Compound	Space group	Method	Onset of strong absorption (10 per μm) [eV]	Reflectance at 589 nm [%]	Refractive index at 589 nm	Extinction coefficient at 589 nm	Refractive index at 193 nm	Extinction coefficient at 193 nm
In5P3S3	Pmm2	PBEsol	2.296	30.25	3.415	0.307	1.454	2.288
triclinic RuOs2P12	P-1, No. 2	r²SCAN	2.139	42.47	4.702	0.426	2.243	3.022
MgZn2Se2S	Cm	HSE06	4.316	15.94	2.329	0.000	3.087	1.692
monoclinic Ag4SnSiS2Te4	Cm, No. 8	MS-B86bl	0.778	30.76	3.314	0.732	1.679	1.771
Cd2TaNbO7	Cm	SOGGA11-X	7.313	7.976	1.787	0.000	2.087	0.000
monoclinic PdSiSe3	C2/m, No. 12	HSE06	2.411	30.08	3.429	0.041	2.316	1.828
monoclinic MoW3S4Se4	Pm, No. 6	r2SCAN+D3(BJ)	1.953	38.50	4.195	0.545	1.909	2.424
wurtz-stannite Ag2CdSiS4	-	PBEsol	2.835	24.01	2.912	0.159	2.166	1.736